First-principles data

We ran r²SCAN on a SrTaIr(100) slab in P4/nmm (9.0 Å slab) and found that its work function is 3.3 eV. When a NiCu3(001) slab in Pmmn (12.9 Å slab) is calculated with BEEF-vdW, the work function is 4.9 eV. When a Ni6In2C(111) slab in Fm-3m (13.0 Å slab) is calculated with r²SCAN+rVV10, the work function is 4.9 eV. We ran r²SCAN on the (100) surface of MgScGa in Pnma (13.0 Å film) and found that its work function is 2.9 eV. We ran WC on a Bi dopant on a Se site (BiSe) (next to 1 Sn and 2 Ta) in a sheet of TaSnSSe3 (16.7% Bi-doped) (remark: doubtful) and found that its work function is 5.0 eV. We ran PBEsol on an In2GaN3(10-10) slab in P-3m1 (5.5 Å slab) and found that its work function is 5.1 eV. We ran r²SCAN+SOC on the (110) surface of La4YGa5 in P4/mmm (7.8 Å film) and found that its work function is 3.3 eV. When a V4AgS8(001) slab in I-4m2 (4.8 Å slab) is calculated with r²SCAN, the work function is 5.6 eV. We ran PBEsol on the (100) surface of LaBi2Sb2 in Cmcm (4.5 Å film) and found that its work function is 3.6 eV. We ran optB86b-vdW on a HgSnBi2(11-20) slab in R-3m (8.8 Å slab) and found that its work function is 4.4 eV. When the (001) surface of WRh2 in I41/amd (11.5 Å film) is calculated with r²SCAN+SOC, the work function is 5.0 eV. When the (010) surface of VAu in P21/m (8.2 Å film) is calculated with PBEsol+D3(BJ)-ATM, the work function is 4.3 eV. We ran PBEsol on a B3PAsSb(010) slab in Cm (5.1 Å slab) and found that its work function is 5.3 eV. When the (110) surface of Zr5C2N3 in I4/mmm (4.6 Å film) is calculated with PBEsol, the work function is 2.5 eV. When an ordered PdGe0.5Si0.5(110) slab in P4mm (14.5 Å slab) is calculated with HISS (remark: doubtful), the work function is 4.8 eV. We ran TM on a Ba2Cu3BiO6(101) slab in P4/mmm (11.0 Å slab) and found that its work function is 3.4 eV.